amorphous HfO2 on amorphous Al2O3, O atom (bonded to 3 Al at 1.77 to 1.81 Å; 2.0 Å from the defect's centre; 3.0 Å into the amorphous Al2O3 from the interface) at an O vacancy (charge +2; 4.2 Å into the amorphous Al2O3 from the interface) in a stack
functional: PBEsol ΔSCF on HSE06 geometries
remark: atoms' shifts narrowly missed their lab check; one small model of the interface; includes a wider rearrangement of the stack
core-level O 1s binding-energy shift (relative to the mean line inside the amorphous Al2O3 without the defect): 1.48 eV
initial-state part of the O 1s shift (relative to the mean line inside the amorphous Al2O3 without the defect): 1.28 eV
final-state (screening) part of the O 1s shift (relative to the mean line inside the amorphous Al2O3 without the defect): 0.20 eV

a-In–Ga–Zn–O with cation ratio In:Ga:Zn = 2:3:1, O atom (of a hydroxyl; neighbours Ga at 2.03 Å (which has 6 O), Zn at 2.12 Å (5 O), In at 2.20 Å (6 O); H at 1.008 Å; 1.01 Å from the defect) at interstitial H (charge -1; as a hydroxyl; nearest metals Zn at 2.3 Å, Zn at 2.4 Å, In at 2.6 Å, Ga at 2.6 Å and Ga at 2.7 Å)
functional: r²SCAN ΔSCF
remark: a learned potential made the glass; metals trap two of the electrons, and in HSE06 such forms are almost never as stable as charge +1; includes a lasting rearrangement of the glass; without the cell's charged background, about 0.2 eV higher per unit of positive charge
core-level O 1s binding-energy shift (relative to its element's mean in the defect-free film): 0.67 eV

a-In–Ga–Zn–O with cation ratio In:Ga:Zn = 3:2:1, O atom (neighbours Ga at 1.93 Å (which has 4 O), In at 2.18 Å (6 O), In at 2.26 Å (4 O), In at 2.27 Å (6 O); 2.56 Å from the defect) at an O vacancy (charge 0; the missing O was bonded to 2 In and 1 Ga; nearest metals In at 1.5 Å, In at 1.8 Å, Ga at 2.2 Å, In at 3.6 Å and Ga at 3.7 Å)
functional: HSE06 ΔSCF on r²SCAN geometries
remark: not checked against measurements; a learned potential made the glass; the structure isn't a minimum in HSE06
core-level O 1s binding-energy shift (relative to its element's mean in the defect-free film): -0.25 eV

a-Ga2O3, O atom (neighbours Ga at 1.81 Å (which has 4 O), Ga at 1.84 Å (4 O), Ga at 1.95 Å (4 O)), defect-free, melt-quenched sample 7
functional: r²SCAN ΔSCF
remark: not checked against measurements; a learned potential made the glass
core-level O 1s binding-energy shift (relative to its element's mean in the defect-free film): 0.70 eV

zircon (ZrSiO4), substitutional P impurity at the Si site complexed with an O vacancy, charge -3, atom: O with 1 P at 1.68 Å and 2 Zr at 2.16 to 2.36 Å, 1.5 Å from the defect
functional: PBEsol ΔSCF on r²SCAN geometries
remark: such values missed their lab check
core-level O 1s binding-energy shift (relative to the perfect crystal): -1.14 eV

clean m-HfO2(-111), O atom (in C9H21O3Ti; bonded to C and Ti) of the adsorbed product of the step Ti(OiPr)4 → Ti(OiPr)3* + OiPr*, 0.76 nm⁻² coverage
functional: r²SCAN ΔSCF on r²SCAN+rVV10 geometries
remark: not checked against measurements; the product may have lower forms
core-level O 1s binding-energy shift (relative to O bonded to C and Ti in gaseous Ti(OiPr)4): 0.37 eV
initial-state part of the O 1s shift (relative to O bonded to C and Ti in gaseous Ti(OiPr)4): 1.51 eV
final-state (screening) part of the O 1s shift (relative to O bonded to C and Ti in gaseous Ti(OiPr)4): -1.14 eV

bare Ti(0001) surface, O atom (in C2H3O; bonded to C, and to 3 Ti of the surface) of reacted acetic acid (split into C2H3O (on Ti) and OH (on Ti)), 0.84 nm⁻² coverage
functional: r²SCAN ΔSCF on r²SCAN+rVV10 geometries
remark: not checked against measurements; other products may be lower
core-level O 1s binding-energy shift (relative to O bonded to C in gaseous AcOH, after adding the adsorbate-free surface's work function): -1.43 eV
initial-state part of the O 1s shift (relative to O bonded to C in gaseous AcOH, after adding the adsorbate-free surface's work function): 2.59 eV
final-state (screening) part of the O 1s shift (relative to O bonded to C in gaseous AcOH, after adding the adsorbate-free surface's work function): -4.02 eV

pristine TiN(100), O atom (in CO; bonded to C) of the adsorbed product of the step CCTBA → CO* + C11H10Co2O5* (CCTBA dissociates at its Co-C bond), 0.86 nm⁻² coverage
functional: PBEsol ΔSCF on r²SCAN+rVV10 geometries
remark: not checked against measurements; the product may have lower forms
core-level O 1s binding-energy shift (relative to O bonded to C in gaseous CCTBA, after adding the adsorbate-free surface's work function): -3.43 eV